DFT results

Calculations on the gas-phase reaction Cd(OMe)2 → CdH(OMe) + HCHO with CCSD(T)//PBE0-D3(BJ) (remark: not checked against measurements) yield a one-step activation enthalpy at 298 K of 149.2 kJ mol⁻¹.
Calculations on the vapor-phase abstraction reaction of TaF5 with hydrogen atoms producing TaF4 and HF with ωB97M-V//ωB97X-D3(BJ) (remark: this method missed its lab check on activation energies; strong spin-orbit coupling is left out) yield an enthalpy of activation at 298 K (doublet pathway, from separated reactants) of 71.2 kJ mol⁻¹.
With CCSD(T)//PBE0-D3(BJ), we obtain for the gas-phase reaction InMe2(OtBu) → InMe2(OH) + Me2C=CH2 (remark: not checked against measurements) a one-step activation enthalpy at 298 K of 252.1 kJ mol⁻¹.
Calculations on the gas-phase reaction HfF4 + H2S → HfF3(SH) + HF with CCSD(T)//PBE0-D3(BJ) (remark: not checked against measurements; the saddle lies below the separated products; the barrier from the reactants' complex may be much higher) yield a one-step barrier height in enthalpy at 298 K with respect to the free reactants of 58.1 kJ mol⁻¹.
With PBE0-D3(BJ), we obtain for the gas-phase reaction TeH(OEt) → TeH2 + MeCHO (remark: not checked against measurements) a one-step activation enthalpy at 298 K of 237.3 kJ mol⁻¹ and a Δ‡S (one step, 298 K, 1 bar) of -4 J/(mol K).
With r2SCAN-D4//ωB97X-D3(BJ), we obtain for the gas-phase reaction HfI4 + cyclo[OSiH2OSiH2] → Hf(OSiH2OSiH2I)I3 (second reactant: a molecular model of a siloxane ring of two Si; surface modeled: silica) (remark: not checked against measurements) an activation enthalpy at 298 K relative to the separated reactants on the singlet surface of -36.7 kJ mol⁻¹.
With CCSD(T)//ωB97X-D3(BJ), we obtain for the vapor-phase abstraction reaction of RuCl4 with hydrogen atoms producing RuCl3 and HCl (remark: the same calculation in ωB97M-V missed its lab check on activation energies; a ground state's spin is unsure; a far lower saddle may exist; its basis overbinds saddles with such heavy atoms, so the barrier is probably too low) a quartet-path enthalpy barrier at 298 K measured from the separated reactants of -175.3 kJ mol⁻¹.
Calculations on the gas-phase reaction TiI4 + SiH4 → TiHI3 + SiH3I with r2SCAN-D4//PBE0-D3(BJ) (remark: not checked against measurements; the saddle lies below the separated products) yield a one-step barrier height in enthalpy at 298 K with respect to the free reactants of 109.0 kJ mol⁻¹.
With PBE0-D3(BJ), we obtain for the gas-phase reaction SiH3OCH(CH3)2 → CH3CHCH2 + SiH3OH (remark: the same calculation in ωB97M-V missed its lab check on main-group barriers) a ΔH‡(298 K), single step of 241.5 kJ mol⁻¹ and a ΔS‡ at 298 K and 1 bar for one step of 5 J/(mol K).
With CCSD(T)//ωB97X-D3(BJ), we obtain for the gas-phase abstraction InCl3 + SiH3 → InCl2 + SiH3Cl (remark: the same calculation in ωB97M-V missed its lab check on activation energies; its basis overbinds saddles with such heavy atoms, so the barrier is probably too low) an enthalpy of activation at 298 K (doublet pathway, from separated reactants) of -21.3 kJ mol⁻¹.
With PBE0-D3(BJ)//ωB97X-D3(BJ), we obtain for the vapor-phase conversion of InCl3 and CH3 into InCl2 and CH3Cl by an abstraction mechanism (remark: the same calculation in ωB97M-V missed its lab check on activation energies) an enthalpy of activation at 298 K (doublet pathway, from separated reactants) of 37.0 kJ mol⁻¹.
With PBE0-D3(BJ), we obtain for the gas-phase reaction AsH2(OiPr) → AsH2(OH) + propene (remark: not checked against measurements) a one-step activation enthalpy at 298 K of 240.0 kJ mol⁻¹ and a Δ‡S (one step, 298 K, 1 bar) of 10 J/(mol K).
With ωB97M(2)//PBE0-D3(BJ), we obtain for the gas-phase reaction NbF5 + H2 → NbHF4 + HF (remark: not checked against measurements; the saddle lies below the separated products) a one-step barrier height in enthalpy at 298 K with respect to the free reactants of 152.7 kJ mol⁻¹.
With PBE0-D3(BJ)//ωB97X-D3(BJ), we obtain for the gas-phase reaction Hf(CH3)2Cp2 + B(OH)(OSiH3)2 → Hf(OB(OSiH3)2)(CH3)2Cp + CpH (second reactant: a molecular model of boron's hydroxyl; surface modeled: silica) (remark: not checked against measurements; part of the path wasn't followed, so the barrier may be higher) an activation enthalpy at 298 K relative to the separated reactants on the singlet surface of 74.1 kJ mol⁻¹.
Calculations on the gas-phase reaction WO2HF → WO2 + HF with PBE0-D3(BJ) (remark: not checked against measurements; the saddle lies below the separated products) yield a one-step activation enthalpy at 298 K of 322.9 kJ mol⁻¹ and a Δ‡S (one step, 298 K, 1 bar) of 9 J/(mol K).
Calculations on the gas-phase reaction Zn(NEtMe)2 + NH3 → Zn(NH2)(NEtMe) + HNEtMe with r2SCAN-D4//PBE0-D3(BJ) (remark: not checked against measurements; the saddle lies below the separated products; the barrier from the reactants' complex may be much higher) yield a one-step barrier height in enthalpy at 298 K with respect to the free reactants of -7.7 kJ mol⁻¹.
Calculations on the gas-phase reaction Al(CH3)2Cp → Al(CH3) + cyclo[CH(CH3)CHCHCHCH] with RPBE//PBE0-D3(BJ) (remark: the same calculation in ωB97M-V missed its lab check on main-group barriers) yield a ΔH‡(298 K), single step of 282.8 kJ mol⁻¹.
Calculations on the gas-phase reaction Ni(MeCp)2 + HF → Ni(MeCp)F + MeCpH with ωB97M-V//PBE0-D3(BJ) (remark: not checked against measurements; the barrier from the reactants' complex may be much higher) yield a one-step barrier height in enthalpy at 298 K with respect to the free reactants of 56.1 kJ mol⁻¹, a Gibbs free energy of activation at 298 K and 1 bar (one step, relative to separated reactants) of 96 kJ mol⁻¹, a Gibbs free energy of activation at 500 K and 1 bar (one step, relative to separated reactants) of 125 kJ mol⁻¹ and a Gibbs free energy of activation at 700 K and 1 bar (one step, relative to separated reactants) of 154 kJ mol⁻¹.
Calculations on the gas-phase reaction W(OEt)6 → W(OH)(OEt)5 + C2H4 with ωB97M(2)//PBE0-D3(BJ) (remark: not checked against measurements) yield a one-step activation enthalpy at 298 K of 251.3 kJ mol⁻¹.
Calculations on the gas-phase reaction Ga(tBu)3 + HF → Ga(tBu)2F + isobutane with ωB97M(2)//PBE0-D3(BJ) (remark: not checked against measurements; the barrier from the reactants' complex may be much higher) yield a one-step barrier height in enthalpy at 298 K with respect to the free reactants of 11.8 kJ mol⁻¹.
With ωB97M-V//ωB97X-D3(BJ), we obtain for Ir(CH2CHCH2)(CO)3 + HCl → IrCl(CO)3 + CH3CHCH2 (gas-phase protonolysis) (remark: this method missed its lab check on activation energies; part of the path wasn't followed, so the barrier may be higher) an activation enthalpy at 298 K relative to the separated reactants on the singlet surface of 49.8 kJ mol⁻¹.
Calculations on the gas-phase reaction Sn(OMe)2 → SnH(OMe) + HCHO with CCSD(T)//PBE0-D3(BJ) (remark: not checked against measurements; the saddle lies below the separated products) yield a one-step activation enthalpy at 298 K of 145.6 kJ mol⁻¹.
With r2SCAN+rVV10//PBE0-D3(BJ), we obtain for the gas-phase reaction Rh(EtCp)(chd) → Rh(cyclo[CH2CHCHCHCHCH]) + cyclo[C(CH2CH3)CHCH2CHCH] (chd: 1,3-cyclohexadiene) (remark: the same calculation in ωB97M-V missed its lab check on main-group barriers; the saddle lies below the separated products; a bond opens before this saddle, over an unknown barrier) a ΔH‡(298 K), single step of 260.3 kJ mol⁻¹.
With PBE0-D3(BJ), we obtain for the gas-phase reaction BiEt3 → BiHEt2 + C2H4 (remark: not checked against measurements) a one-step activation enthalpy at 298 K of 215.3 kJ mol⁻¹ and a Δ‡S (one step, 298 K, 1 bar) of 5 J/(mol K).
Calculations on the gas-phase reaction Si(NHEt)(NMe2)3 → Si(NH2)(NMe2)3 + C2H4 with CCSD(T)//PBE0-D3(BJ) (remark: not checked against measurements) yield a one-step activation enthalpy at 298 K of 289.8 kJ mol⁻¹.
With ωB97M(2)//PBE0-D3(BJ), we obtain for the gas-phase reaction PH2(tBu) + HF → PH2F + isobutane (remark: not checked against measurements; the barrier from the reactants' complex may be much higher) a one-step barrier height in enthalpy at 298 K with respect to the free reactants of 263.8 kJ mol⁻¹.
Calculations on the gas-phase reaction AlH(CH3)Cl → Al(CH3) + HCl with RPBE//PBE0-D3(BJ) (remark: the same calculation in ωB97M-V missed its lab check on main-group barriers) yield a ΔH‡(298 K), single step of 251.2 kJ mol⁻¹.
With ωB97M(2)//PBE0-D3(BJ), we obtain for the gas-phase reaction InH2F → InH + HF (remark: not checked against measurements) a one-step activation enthalpy at 298 K of 182.3 kJ mol⁻¹.
With PBE0-D3(BJ), we obtain for the gas-phase reaction Co(acac)3 + H2 → CoH(acac)2 + Hacac (acac: acetylacetonato) (remark: not checked against measurements; oxidative addition wasn't searched) a one-step barrier height in enthalpy at 298 K with respect to the free reactants of 163.8 kJ mol⁻¹ and an Eyring activation entropy of one step at 298 K and 1 bar, with separated reactants as reference of -80 J/(mol K).
With PBE0-D3(BJ)//ωB97X-D3(BJ), we obtain for the vapor-phase abstraction reaction of Zn(C2H5)2 with hydrogen atoms producing Zn(CH3CH)(C2H5) and H2 (remark: the same calculation in ωB97M-V missed its lab check on activation energies) an enthalpy of activation at 298 K (doublet pathway, from separated reactants) of 7.6 kJ mol⁻¹.
With ωB97M-V//PBE0-D3(BJ), we obtain for the gas-phase reaction CH3C(CH3)C(CH3)CH3 → dmbd + H2 (dmbd: 2,3-dimethylbutadiene) (remark: this method missed its lab check on main-group barriers) a ΔH‡(298 K), single step of 262.2 kJ mol⁻¹.
Calculations on the gas-phase oxygen transfer WO2Cl2 + CO → WOCl2 + CO2 with ωB97M-V//ωB97X-D3(BJ) (remark: this method missed its lab check on activation energies; strong spin-orbit coupling is left out) yield an enthalpy of activation at 298 K (triplet pathway, from separated reactants) of 295.0 kJ mol⁻¹.